Simulation summary

InP (F-43m) with Hf replacing 3.12% of the In atoms (6.1×10²⁰ cm⁻³) (periodic array of neutral dopants, at the undoped r2SCAN+rVV10 lattice, no spin-orbit coupling) was studied in DFT-r2SCAN (remark: the same calculation in HSE06 missed its lab check; dopant states pin the Fermi level, so the carrier count is an estimate), where its calculated change in E_g with doping (host-like valence edge to host-like conduction edge) equals 0.148 eV.

Within RPBE on r²SCAN geometries, vacancy-assisted K migration in Ti3SiC2 (titanium silicocarbide) in P63/mmc (on Si's site, paired with a vacancy of Si) (remark: not checked against measurements) is found to have a solute–vacancy binding energy (positive = attractive) of -0.05 eV.

the gas-phase reaction RhCp(CO)2 + CH3CH2OH = Rh(CH3CH2O)(CO)2 + CpH was studied in ωB97M-V//ωB97X-D3(BJ) (remark: this method missed its lab check on activation energies; the saddle lies below the separated products), where its enthalpy barrier at 298 K with respect to the free reactants on the singlet potential energy surface equals 103.2 kJ/mol.

amorphous In-Zn-O (In:Zn = 1:2) containing one interstitial N2 molecule (mean over sites beside voids) was studied in DFT-r2SCAN (remark: a learned potential made the glass; not checked against measurements; a lower hop is often missed; one hop doesn't show how mobile it is), where its lowest single-hop diffusion barrier for N2 (q = 0) equals 1.66 eV.

Within DD-PBE0 on HSE06 geometries, an In-on-Hf substitution in polar orthorhombic hafnium dioxide in Pca21 (charge +1, spin 1, about C1 symmetry, nucleus: O with 3 Hf at 2.04 to 2.25 Å, 2.42 Å from the atom with the most spin) (remark: a lower, rearranged state exists; the electron may be partly the host's own) is found to have an a_iso(¹⁷O) of -14.5 MHz, a ¹⁷O anisotropic hfi parameter (A∥ − a)/2 of -17.6 MHz, a ¹⁷O nuclear quadrupole coupling e²Qq/h of -3.65 MHz and a site spin magnetisation (Voronoi-cell integration) of 0.215 electrons.

A Cl atom (in Cl3W; bonded to W, and to Al of the surface; one of 3 alike) of the adsorbed product of the step WCl4* → WCl3* + Cl* (earlier: WCl5 dissociates at its bond to Cl) on clean Al(111) (coverage 0.91 per nm²) was studied in RPBE ΔSCF on r²SCAN+rVV10 geometries (remark: not checked against measurements; the product may have lower forms), where its Cl 2p3/2 binding energy shift relative to Cl bonded to H in gas-phase HCl (work function of the adsorbate-free surface added) equals -4.43 eV.

Within transition-state theory on RPBE//r²SCAN+rVV10, the etch step (*Ge)2(*GeH)Ge• + CH3F(g) → (*Ge)2(*GeH)GeF + CH3(g) (the dangling bond taking F from CH3F) on dimerized Ge(100)-(2×1) with one terminal Ge-H bond per dimer atom (1.28 nm² cell) (remark: r2SCAN+rVV10 missed its lab check on barriers; semilocal DFT tends to lower or remove radicals' barriers) is found to have a log10 reaction rate (s⁻¹ per free site, from gas, 1 Torr, 25 °C) of -11.8, a log10 reaction rate (s⁻¹ per free site, from gas, 1 Torr, 250 °C) of -4.9 and a log10 reaction rate (s⁻¹ per free site, from gas, 1 Torr, 600 °C) of -0.9.

Within DFT-r2SCAN, interstitial F at the metastable form of the coincidence interface of C54 TiSi2(001) with N-terminated wurtzite AlN(000-1) (one solute atom per 0.79 nm², matched at 4:9 surface cells, rotated by 0.1°, AlN strained by 2.5% and 1.9%, with a the shortest axis and c the longest) (remark: not checked against measurements; an idealized interface, with no sites tried inside the AlN; the clean interface may be only metastable) is found to have an interstitial segregation energy from bulk TiSi2 at the lowest-energy segregation site (negative if exothermic) of -4.02 eV.

Within r²SCAN+rVV10, wurtzite GaN with Be on 4.17% of the cation sites and Ti on 4.17% of the cation sites (stress-free, one quasi-random Ga44Be2Ti2N48 cell, uniform polarization reversal through the layered hexagonal structure) is found to have a V‡ per cation site of 22.02 Å^3, an axial ratio c/a of the saddle-point configuration of 1.434 and a calculated E_gap (at the transition state) of 2.0 eV.

A Ga-on-Ru substitution in Al3Ru2 in I4/mmm was studied in DFT-r2SCAN (remark: not checked against measurements), where its dissolution energy of Ga with elemental bulk Ga and Ru as reference states equals 1.81 eV.

An O atom (bonded to 3 Hf at 2.01 to 2.21 Å; 2.9 Å from the defect's centre; 2.9 Å into the amorphous HfO2 from the SiO2/HfO2 interface nearest the channel's upper face) at an O vacancy (charge 0; 3.5 Å into the amorphous HfO2 from the SiO2/HfO2 interface nearest the channel's upper face) in a stack of HfO2/SiO2/Si(110) was studied in r²SCAN ΔSCF on HSE06 geometries (remark: atoms' shifts narrowly missed their lab check; one small model of the interface; includes this model's interface dipole; not converged with the cell's size), where its ΔBE of O 1s (reference: mean line inside the a-SiO2 on top of the channel, defect absent) equals -1.90 eV.

Within DFT-r2SCAN, an O atom (bonded to 3 In and 1 Zn; 3.98 Å from the defect) at interstitial H (charge +1; as a hydroxyl; nearest metals Zn at 2.5 Å, In at 2.6 Å, In at 2.6 Å, In at 3.0 Å and Zn at 3.2 Å) in amorphous indium-zinc oxide (5:1 In:Zn) (remark: such values missed their lab check; a learned potential made the glass) is found to have a ¹⁷O quadrupolar coupling constant C_Q of -2.06 MHz and a quadrupole asymmetry parameter η of 0.43.

Within r²SCAN ΔSCF on r²SCAN+rVV10 geometries, an Al atom (bonded to 3 H and N) of intact adsorbed AlH3(NMe3) on p(2×2)-O/Ir(111) (0.25 ML, fcc hollow) (coverage 0.98 per nm²) (remark: its lab check passed, but had no case like this; its calibration, in a metal, may not carry over; at best metastable, as a reacted form is lower) is found to have an Al 2p3/2 binding energy (referenced to the Fermi level, calibrated to one measured line) of 71.91 eV.

Be migration by the vacancy mechanism in NbN in P-6m2 (on Nb's site, paired with a vacancy of Nb) was studied in DFT-r2SCAN, where its Be magnetic moment at the saddle point equals 0 Bohr magnetons, its relaxation volume at the saddle point equals -3.9 Å^3 and its shortest Be–N separation in the transition-state geometry equals 1.69 Å.

Within DFT-HSE06, Al on Si's site next to Al on Si's site in β-Si3N4 in P63/m (charge -1, spin 1/2, about Cs symmetry, nucleus: N with 3 Si at 1.74 to 1.75 Å, 2.84 Å from the atom with the most spin, mean of 2 alike) is found to have a principal component of A(¹⁴N) with the smallest absolute value of 1.35 MHz, a principal component of A(¹⁴N) with the second-largest magnitude of 1.36 MHz, a largest-magnitude principal component of the nitrogen-14 hyperfine interaction of 14.9 MHz and a core contribution to A_iso(¹⁴N) of -4.34 MHz.

the protolytic ligand substitution of HfI4(g) with (CH3)3CNH2(g) that produces Hf((CH3)3CNH)I3(g) and releases HI(g) was studied in ωB97X-D3(BJ), where its length of the newly formed Hf–N bond in the first product equals 1.98 Å, its Hf-N Mayer BO (bond formed, product 1) equals 1.26, its partial atomic charge (Hirshfeld) on Hf in product 1 equals 0.49 e, its interatomic distance R(H-I) of the newly created bond in the second product equals 1.61 Å and its Mayer bond order (MBO) of the newly formed H–I bond in the second product equals 0.99.

Within DFT-PBEsol, the band of the O-H stretch of weakly hydrogen-bonded OH bonded to Si (the 2nd highest in wavenumber of 3 such; one mode per cell) at the reacting site after the step Hf-O-H* + TiCl4 → Hf-O-TiCl3* + HCl (earlier: HfCl4 binds at O-H and loses Cl as HCl, then H2O replaces the grafted group's Cl with OH, releasing HCl (three times)) on α-cristobalite SiO2(101) with 4.9 single silanols per nm² (1.6 nm² cell) (remark: such values missed their lab check in r2SCAN+rVV10; the product may have lower forms) is found to have a ν̃_harm of 3571 cm^-1.

Within r²SCAN+rVV10, (0001)-oriented wurtzite Al0.67Sc0.33N between short-circuited ruthenium-terminated RuAl(001) electrodes (8 cation planes thick, ordered alloy with zigzag chains of the rarer cation, CsCl-type RuAl strained to fit the film, abrupt single-domain model, polarized from bottom to top, with one N moved from the film's outermost layer into the electrode at the top interface, one per 83 Å², neutral cell, planes counted from the interface that the polarization points away from) (remark: not checked against measurements; the electrode is strained by up to 5.5%) is found to have an average cation Bader charge in cation layer 1 of 2.19 e, an average cation Bader charge in cation layer 2 of 2.23 e, an average cation Bader charge in cation layer 3 of 2.23 e, an average cation Bader charge in cation layer 4 of 2.23 e, an average cation Bader charge in cation layer 5 of 2.23 e and an average cation Bader charge in cation layer 6 of 2.22 e.

AlMe2(OiPr) adsorbed on bare GaAs(110) (coverage 0.74 per nm², intact) was studied in ωB97M-V//r²SCAN+rVV10 (remark: the same calculation in r2SCAN+rVV10 missed its lab check; counts from the monomer, though the vapour can be largely dimers), where its E_ads (negative for stable adsorption) equals -1.86 eV.

Within DFT-r2SCAN, antipolar orthorhombic (Pbca) ZrO2 doped with 6.25 cat.% In, charge-compensated by oxygen vacancies on 1.56% of the O sites (clamped to the polar phase's (111) plane at -2% biaxial strain, in its own lowest orientation, one quasi-random Zr30In2O63 cell) (remark: not checked against measurements) is found to have a relative energy with respect to the ferroelectric Pca2_1 film of -11.4 meV per formula unit.

the reactant complex of the gas-phase protolysis Ti(CH3)Cl3 + HCOOH → Ti(HCOO)Cl3 + CH4 (singlet) was studied in ωB97X-D3(BJ), where its H–C separation for the bond created by the reaction equals 4.39 Å and its Mayer bond order of the H–C bond formed in the reaction equals 0.00.

Cd on In's site next to Sn on In's site in zinc-blende InP in F-43m (in its lowest form at each charge) was studied in DFT-r2SCAN, where its Ω_rel at q = 0 equals -0.2 Å^3, its (dE_f/dε_∥)_min over orientations, (001) biaxial strain, tension positive, q = 0 equals -1 meV/%, its (dE_f/dε_∥)_max over orientations, (001) biaxial strain, tension positive, q = 0 equals 2 meV/%, its minimum ∂E_form/∂ε over orientations, uniaxial tension along [110] with lateral relaxation, charge state 0 equals -1 meV/% and its strain derivative of the defect formation energy for uniaxial stress along [110] (tensile strain positive), charge state 0, maximum over defect orientations equals 1 meV/%.

An O-on-N substitution paired with an O-on-N substitution in AlN (aluminum nitride) (charge 0, C1 symmetry) was studied in PBEsol at r²SCAN's lattice, where its mean bond length d_O–Al over 3 bonds of the defect O that forms the shortest single O–Al contact equals 1.819 Å and its mean bond length d_O–Al over 3 bonds of the defect O whose shortest bond to Al is the longer of the two equals 1.863 Å.

a carbon adatom on rhodium (100) was studied in r²SCAN+rVV10 (remark: not checked against measurements; the program warned about an electronic state), where its adatom adsorption energy, E_ads = E(slab+atom) − E(slab) − E(atom) equals -8.187 eV.

Within DFT-HSE06, W replacing Zn, plus added H, near the interface of an amorphous Al2O3 layer on amorphous InGaZn4O7 (0.0 Å into the amorphous Al2O3 from interface 1) (remark: one site in one model; the passivant doesn't stay bonded at the defect; its depth differs with its charge; not checked against measurements) is found to have a reaction energy of passivation with H2 as the atomic reservoir, E_F at midgap of amorphous InGaZn4O7 (negative if exothermic) of -0.99 eV.

the gas-phase ion-pair formation e⁻ + SnMe2(NMe2) → SnMe2⁻ + NMe2⁺ (rearranged) + e⁻ was studied in ωB97M-V//ωB97X-D3(BJ) (remark: not checked against measurements), where its thermochemical threshold E_th(0 K) equals 6.59 eV.

A Ni-on-Hf substitution in zircon-type hafnium orthosilicate (net spin 3 μB at charge +1 and 2 μB at charge 0) was studied in DD-r²SCAN, where its transition level ε(0/+) measured from the VBM equals 1.39 eV and its transition level ε(0/+) measured down from the CBM equals 7.19 eV.

A Ti atom (bonded to 5 N at 2.04 to 2.13 Å and 1 O at 2.24 Å; bonded to the added O; 2.3 Å into the electrode from the electrode's outer plane that the polarization points away from) at O on N's site (3.5 Å into the electrode from the electrode's outer plane that the polarization points towards) in a stack of orthorhombic Hf0.5Zr0.5O2 slab between the (111) surfaces of two TiN electrodes was studied in DFT-r2SCAN (remark: one small model of the interface; the stack's own moments are left out), where its ground-state net Bader charge on the titanium atom equals 1.79 e.

Within r²SCAN-D4//ωB97X-D3(BJ), the gas-phase dissociative electron attachment e⁻ + Pd(OH)(dmap) → Pd(dmap)⁻ (rearranged) + OH (dmap: 1-dimethylamino-2-propoxo) (remark: not checked against measurements) is found to have a thermochemical threshold E_th(0 K) of 2.35 eV.

Slip by 1/3[2-1-10] on (01-10) in CoSn in P6/mmm (between atomic planes 1.51 Å apart) was studied in DFT-r2SCAN (remark: not checked against measurements; an electronic state is unsure; a lower, probably false magnetic state was set aside), where its unstable stacking fault energy γ_usf with relaxation only normal to the slip plane equals 1418 mJ/m² and its fraction of the full slip at which the generalized stacking fault energy peaks, relaxed only along the normal equals 0.48.

A Te-on-As substitution paired with a C-on-As substitution in AlAs (aluminum arsenide) (charge 0, Cs symmetry, local vibrational mode: the 11th highest of 13 found about its light atoms, mostly of atoms other than the defect's C, in a phonon gap) was studied in DFT-r2SCAN (remark: its lab check passed, but had no case like this; further local modes may be missing), where its harmonic isotopic shift Δν relative to ¹²C on ¹³C labeling of the defect's C atom equals -1.1 cm^-1.

the surface reaction SiH2I2* → SiHI2* + H* on nickel-terminated δ-Ni2Si(100) (axes b < a < c) precovered with 5.7 iodine atoms/nm² (1.05 nm² cell) was studied in optB88-vdW//rev-vdW-DF2 (remark: the same calculation in rev-vdW-DF2 missed its lab check on clean surfaces' barriers; an adsorbed state may be short-lived), where its transition-state energy relative to the adsorbed reactant equals 0.27 eV.